{"formula": "β-Si3N4 (0001) facet functionalized with NH2 at 6.0/nm² and NH at 6.0/nm²", "case": "surface N atom (bonded to 2 H and Si, and to Hf of the adsorbate; 0.2 Å above the adsorbate-free surface's top heavy atom) beside the adsorbed product of the step N-H* + Hf(NEt2)4 → N-Hf(NEt2)3* + HNEt2, adsorbed at an areal density of 0.67/nm²", "xc": "HSE06 ΔSCF on r2SCAN+rVV10 geometries", "remark": "its lab check passed, but had no case like this; the product may have lower forms", "core-level N 1s binding energy (from the vacuum level of the adsorbate-free surface, calibrated to one measured line) [eV]": 402.54, "core-level N 1s binding-energy shift (relative to the substrate's own line) [eV]": 2.10}
{"formula": "hydroxylated monoclinic HfO2(-111), with 2.3 terminal OH and 2.3 bridging OH per nm²", "case": "N atom (in C10H24MoN3; bonded to 2 C and Mo, and to Hf of the surface) of the adsorbed product of the step O-H* + Mo(NtBu)2(NMe2)2 → O-Mo(NtBu)2(NMe2)* + HNMe2, coverage 0.76 per nm²", "xc": "PBEsol ΔSCF on r2SCAN+rVV10 geometries", "remark": "its lab check passed, but had no case like this; the product may have lower forms", "core-level N 1s binding energy (from the vacuum level of the adsorbate-free surface, calibrated to one measured line) [eV]": 403.45}
{"formula": "bare Ru(0001)", "case": "N atom (bonded to 2 C and Zr) of intact adsorbed Zr(NMe2)4, coverage 0.99 per nm²", "xc": "PBEsol ΔSCF on r2SCAN+rVV10 geometries", "remark": "its lab check passed, but had no case like this; the hole is probably overscreened in this small cell; a charge-transfer final state, so the main line may lie higher", "core-level N 1s binding energy (from the Fermi level, calibrated to one measured line) [eV]": 398.01}
{"formula": "pristine rhodium (111) substrate", "case": "N atom (bonded to 2 C and Hf, and to Rh of the surface; one of 3 alike) of intact adsorbed Hf(NMe2)4, adsorbed at an areal density of 1.01/nm²", "xc": "PBEsol ΔSCF on r2SCAN+rVV10 geometries", "remark": "its lab check passed, but had no case like this", "core-level N 1s binding energy (from the Fermi level, calibrated to one measured line) [eV]": 398.69}
{"formula": "low-cristobalite SiO2 (101) facet terminated by single silanols at 4.9/nm²", "case": "N atom (in H2MgN; bonded to 2 H and Mg) of the adsorbed product of the step O-Mg(C5H5)* + NH3 → O-Mg(NH2)* + CpH (earlier: MgCp2 binds at O-H and loses Cp as CpH), adsorbed at an areal density of 0.61/nm²", "xc": "HSE06 ΔSCF on r2SCAN+rVV10 geometries", "remark": "its lab check passed, but had no case like this; the product may have lower forms", "core-level N 1s binding energy (from the vacuum level of the adsorbate-free surface, calibrated to one measured line) [eV]": 402.37}
{"formula": "amorphous InGaZnO4 with 6.9 OH groups/nm²", "case": "N atom (in C6H18N3Ti; bonded to 2 C and Ti, and to Ga of the surface) of the adsorbed product of the step O-H* + Ti(NMe2)4 → O-Ti(NMe2)3* + HNMe2, adsorbed at an areal density of 0.86/nm²", "xc": "HSE06 ΔSCF on r2SCAN+rVV10 geometries", "remark": "its lab check passed, but had no case like this; one small patch, and a learned potential made the glass; the surface is metastable, as it has a lower form; the product may have lower forms", "core-level N 1s binding energy (from the vacuum level of the adsorbate-free surface, calibrated to one measured line) [eV]": 403.51}
{"formula": "bare RuAl(110)", "case": "N atom (bonded to 2 H and N, and to Ru of the surface; one of 2 alike) of intact adsorbed N2H4, coverage 1.00 per nm²", "xc": "PBEsol ΔSCF on r2SCAN+rVV10 geometries", "remark": "its lab check passed, but had no case like this", "core-level N 1s binding energy (from the Fermi level, calibrated to one measured line) [eV]": 401.19}
{"formula": "pristine copper (111) substrate", "case": "N atom (bonded to 2 H and N, and to Cu of the surface) of intact adsorbed MeNHNH2, adsorbed at an areal density of 1.14/nm²", "xc": "RPBE ΔSCF on r2SCAN+rVV10 geometries", "remark": "its lab check passed, but had no case like this", "core-level N 1s binding energy (from the Fermi level, calibrated to one measured line) [eV]": 400.85}
{"formula": "pristine tungsten (110) substrate", "case": "N atom (bonded to 4 W of the surface) of reacted NO (split into N (on W) and O (on W)), adsorbed at an areal density of 0.88/nm²", "xc": "r2SCAN ΔSCF on r2SCAN+rVV10 geometries", "remark": "its lab check passed, but had no case like this; other products may be lower", "core-level N 1s binding energy (from the Fermi level, calibrated to one measured line) [eV]": 396.65}
{"formula": "GaN(0001) with 0.75 Cl per top-layer Ga atom", "case": "surface N atom (bonded to 4 Ga; 2.8 Å below the surface's top heavy atom; one of 12 alike)", "xc": "HSE06 ΔSCF on r2SCAN+rVV10 geometries", "remark": "its lab check passed, but had no case like this; the slab has an unscreened polarization field", "core-level N 1s binding energy (from the vacuum level, calibrated to one measured line) [eV]": 403.58}
{"formula": "hydroxylated (0001) surface of hexagonal La2O3 with 10.0 OH groups per nm²", "case": "N atom (in C6H16HfN2; bonded to 2 C and Hf; one of 2 alike) of the adsorbed product of the step O-H* + O-Hf(NEtMe)3* → (O)2Hf(NEtMe)2* + HNEtMe (earlier: Hf(NEtMe)4 binds at O-H and loses NEtMe as HNEtMe), adsorbed at an areal density of 0.83/nm²", "xc": "r2SCAN ΔSCF on r2SCAN+rVV10 geometries", "remark": "its lab check passed, but had no case like this; one of several forms of this termination; the surface is metastable, as it has a lower form; the product may have lower forms; a little less sure, as it converged slowly", "core-level N 1s binding energy (from the vacuum level of the adsorbate-free surface, calibrated to one measured line) [eV]": 400.97}
{"formula": "gaseous benzotriazole", "case": "N atom (bonded to N and C), one molecule in free space", "xc": "r2SCAN ΔSCF on r2SCAN+rVV10 geometries", "core-level N 1s binding energy (from the vacuum level, calibrated to one measured line) [eV]": 405.18, "core-level N 1s binding-energy shift (relative to N bonded to 3 H in gaseous NH3) [eV]": -0.34, "initial-state part of the N 1s shift (relative to N bonded to 3 H in gaseous NH3) [eV]": 1.36, "final-state (screening) part of the N 1s shift (relative to N bonded to 3 H in gaseous NH3) [eV]": -1.70}
{"formula": "SiO2 on the polar faces of 4H-SiC", "case": "added N atom (bonded to 3 C at 1.55 to 1.59 Å; 3.2 Å into the 4H-SiC from the interface at the Si face (0001) of 4H-SiC) at a C vacancy with 3 N in place of 3 Si beside it (charge +3; 3.7 Å into the 4H-SiC from the interface at the Si face (0001) of 4H-SiC) in a stack", "xc": "PBEsol ΔSCF on HSE06 geometries", "remark": "atoms' shifts narrowly missed their lab check; one small model of the interface; includes a wider rearrangement of the stack; atoms move off their sites", "core-level N 1s binding energy (from the valence band maximum of 4H-SiC, calibrated to one measured line) [eV]": 399.31}
{"formula": "AlN(10-10), with one NH2 on each top Al and one H on each top N", "case": "N atom (in CH5AlN; bonded to 2 H and Al; accepting 2 H bonds from N, donating an H bond to N) of the adsorbed product of the step N-AlMe2* + NH3 → N-AlMe(NH2)* + CH4 (earlier: AlMe3 monomer binds at N-H and loses Me as CH4), coverage 1.08 per nm²", "xc": "r2SCAN ΔSCF on r2SCAN+rVV10 geometries", "remark": "its lab check passed, but had no case like this; the product may have lower forms", "core-level N 1s binding energy (from the vacuum level of the adsorbate-free surface, calibrated to one measured line) [eV]": 401.72, "core-level N 1s binding-energy shift (relative to the substrate's own line) [eV]": 0.86, "initial-state part of the N 1s shift (relative to the substrate's own line) [eV]": -0.25, "final-state (screening) part of the N 1s shift (relative to the substrate's own line) [eV]": 1.11}
{"formula": "clean ZrN(100) slab", "xc": "r2SCAN ΔSCF on r2SCAN+rVV10 geometries", "remark": "its lab check passed, but had no case like this", "core-level N 1s binding energy (interior line, in the bulk, from the Fermi level, calibrated to one measured line) [eV]": 397.30}
{"formula": "bare TiN(100)", "case": "N atom (bonded to N) of intact adsorbed N2, coverage 0.86 per nm²", "xc": "PBEsol ΔSCF on r2SCAN+rVV10 geometries", "remark": "its lab check passed, but had no case like this", "core-level N 1s binding energy (from the Fermi level, calibrated to one measured line) [eV]": 399.53, "core-level N 1s binding-energy shift (relative to the substrate's own line) [eV]": 2.10}